Calculated properties

## CSi9 [Imm2]
PET-OMat-S (machine-learned potential) results
lowest zone-center optical phonon frequency (negative if imaginary): 118.2 1/cm

## C2Si [P3m1], -1.2% biaxial strain in the (0001) plane
CHGNet 0.3.0 (machine-learned potential) results
lowest zone-center optical phonon frequency (negative if imaginary): 180.7 1/cm

## PbSb2Te4 [I-4m2]
PET-OMAD-S (machine-learned potential) results
lowest zone-center optical phonon frequency (negative if imaginary): -88.16 1/cm

## Na2PdC2 [P-3m1], -2% biaxial strain in the (0001) plane
DFT (PBEsol) results
lowest zone-center optical phonon frequency (negative if imaginary): 91.47 1/cm

## Cs2FBr [R-3m]
PET-MAD-S 1.6 (machine-learned potential) results
lowest zone-center optical phonon frequency (negative if imaginary): 49.88 1/cm

## ordered TlCl0.5Br0.5 [P4/mmm]
WC results
lowest zone-center optical phonon frequency (negative if imaginary): 24.70 1/cm

## KNbSe2 [P63/mmc], -2% biaxial strain in the (0001) plane
PET-OMAD-S (machine-learned potential) results
lowest zone-center optical phonon frequency (negative if imaginary): 40.13 1/cm

## silicon carbide (SiC) [P3m1], +1.5% biaxial strain in the (0001) plane
DFT (PBE) results
lowest zone-center optical phonon frequency (negative if imaginary): 164.7 1/cm
one-third of the trace of the high-frequency dielectric tensor: 7.159
observed: unstrained SiC (3C, F-43m): electronic permittivity 6.5

## fluorite-type lead(II) fluoride
DFT (PBE) results
lowest zone-center optical phonon frequency (negative if imaginary): 94.27 1/cm
one-third of the trace of the high-frequency dielectric tensor: 3.291
directionally averaged long-wavelength refractive index: 1.814
birefringence (n_e − n_o): 0.000
observed: electronic permittivity 2.9 (fluorite, approximate value), refractive index 1.73 (cubic, at 2000 nm)

## strontium hafnate (SrHfO3) [R3m]
DFT (PBEsol) results
lowest zone-center optical phonon frequency (negative if imaginary): 10.40 1/cm

## rutile germania [P42/mnm], +2.25% shear strain between [110] and [001]
PET-OMat-S (machine-learned potential) results
lowest zone-center optical phonon frequency (negative if imaginary): 104.3 1/cm

## indium(III) nitride (InN)
revPBE results
lowest zone-center optical phonon frequency (negative if imaginary): 78.72 1/cm